{"formula": "V_Ga near the SiO2/Al0.25Ga0.75N interface on the polar faces of Al0.25Ga0.75N", "case": "3.9 Å into the Al0.25Ga0.75N from interface 2, the N face, (000-1), of Al0.25Ga0.75N against SiO2, at a site bonded to 4 N", "xc": "TASK", "remark": "one site in one model; the defect moves or rebonds away from this site; not converged with the cell's size; the same calculation in HSE06 missed its lab check", "E_t − E_v (+3/+2), Al0.25Ga0.75N [eV]": 0.63}